Simulation summary

amorphous ternary oxide containing indium and zinc in a mole ratio of 1 to 2, Zn atom (neighbours O at 1.87, 1.88 and 1.93 Å; nearest metal Zn at 2.88 Å; 2.32 Å from the defect) at an O vacancy (charge +2; the missing O was bonded to 4 Zn; nearest metals Zn at 2.0 Å, Zn at 2.1 Å, Zn at 2.3 Å, Zn at 2.5 Å and Zn at 3.5 Å) / r2SCAN ΔSCF (remark: not checked against measurements; a learned potential made the glass; includes a lasting rearrangement of the glass; without the cell's charged background, about 0.2 eV higher per unit of positive charge) / Zn 2p binding energy relative to the average for zinc in the defect-free film 0.86 eV